When AlGaO3 (space group R-3, rhombohedral) (+2.4% [0001] uniaxial strain) is calculated with PBE, the E_strained − E_unstrained is 5.282 meV per atom and the uniaxial tensile stress (negative in compression) is 7.863 GPa.

When Al11NiTa4 (space group C222, orthorhombic) (-2% isotropic strain within the (001) plane) is calculated with SevenNet-0 (machine-learned potential), the E_strained − E_unstrained is 10.14 meV per atom and the mean in-plane stress σ∥ (positive = tensile) is -5.621 GPa.

We ran PET-OMAD-S (machine-learned potential) on Ti3NbSi2Ge2 (space group Pmmm, orthorhombic) (-2% [001] uniaxial strain) and found that its E_strained − E_unstrained is 1.899 meV per atom and its uniaxial tensile stress (negative in compression) is -1.560 GPa.

We ran PBEsol on Y2GeMoS8 (space group I-4m2, tetragonal) (-2% isotropic strain within the (001) plane) and found that its E_strained − E_unstrained is 6.334 meV per atom and its mean in-plane stress σ∥ (positive = tensile) is -2.153 GPa.